{"compound": "Al5GaP5As", "space_group": "Pmm2", "method": "HSE12s", "calculated energy band gap [eV]": 2.09}
{"compound": "V6MoFe", "space_group": "P4/mmm", "method": "LAK", "remark": "doubtful: it includes the strain energy of another functional's geometry", "formation energy per atom [eV per atom]": 0.04}
{"compound": "uranium diantimonide", "space_group": "P4/nmm", "system": "under uniaxial strain of +1% in the [110] direction", "method": "PBEsol", "total magnetic moment per atom [μ_B/atom]": 0.00}
{"compound": "Al4GeSb2Se", "space_group": "I-42m", "method": "r2SCAN", "D_calc [g/cm^3]": 3.930, "average nearest-neighbor distance ⟨dNN⟩ [Å]": 2.527, "unit cell dimension a [Å]": 5.963, "lattice parameter c [Å]": 11.96, "average distance from the Al site to its 4 nearest neighbors [Å]": 2.586}
{"compound": "Sn5Ge3Si4", "space_group": "P3m1", "method": "r2SCAN", "formation energy per atom [eV per atom]": 0.16}
{"compound": "SnGe3C6", "space_group": "I-4m2", "method": "r2SCAN", "volume per atom [Å^3/atom]": 11.5}
{"compound": "rhenium hexafluoride", "space_group": "R-3", "method": "PBEsol+SOC", "max. atomic spin moment ms [μ_B]": 0.494, "maximum absolute m_orb over all atomic sites [μ_B]": 0.184}
{"compound": "SrCuS2", "space_group": "Cmcm", "method": "HSE06", "density of states N(E) averaged over approximately EF ± 0.2 eV [states/eV per atom]": 0.103}